Computed values

* La2CrH6 in Fm-3m, No. 225: r2SCAN weight fraction released as H2 in the first step 0.30 %
* AgErS2 in I4_1md, No. 109: r2SCAN (remark: 4f moments left out) total magnetic moment per atom 0.00 μB per atom
* CsIr2Ga2 in I4/mmm, No. 139: r2SCAN bulk modulus K 98 GPa
* Pa8Ni6In in R-3, No. 148: HSE06 heat of formation -0.26 eV per atom
* calcium hydroxide in Pna2_1, No. 33: r2SCAN+D3 total magnetic moment per atom 0.00 μB per atom
* CeScPaO6 in Imm2: r2SCAN+U bulk modulus K 208 GPa
* CsNaAgF6 in P4/nmm, No. 129: r2SCAN atomic volume 19.2 Å3/atom
* Na4TlCl5 in C2/m: r2SCAN+rVV10 ρ 3.31 g/cc, energy relative to competing phases 33 meV per atom, crystal binding energy relative to isolated atoms 3.27 eV per atom
* PbTa3S6 in P6_3/mcm, No. 193: r2SCAN ρ 7.18 g/cc, energy relative to competing phases -64 meV per atom, crystal binding energy relative to isolated atoms 5.63 eV per atom, N(EF) 0.26 per eV per atom
* Rb3CuCl5 in C2/c: r2SCAN heat of formation -1.72 eV per atom
* BaMg2Sb2 in P-3m1: HSE06 calculated energy band gap 1.36 eV
* Hg(CN)2 in I-42d: r2SCAN+rVV10 ρ 4.28 g/cc, energy relative to competing phases 585 meV per atom, crystal binding energy relative to isolated atoms 4.58 eV per atom; vs experiment: density = 3.996 g/cm³
* ordered Cu3Ta0.5Nb0.5Se4 in F-43m, No. 216: HSE06 calculated lowest direct bandgap 2.49 eV
* CSCl6 in P-1, No. 2: r2SCAN+D4 ρ 2.03 g/cc
* Tl3Bi2Mn2Cl13 in P1, No. 1: r2SCAN calculated energy band gap 2.70 eV
* FeVOF6 in Cmc2_1, No. 36: r2SCAN+rVV10 total magnetic moment per atom 0.00 μB per atom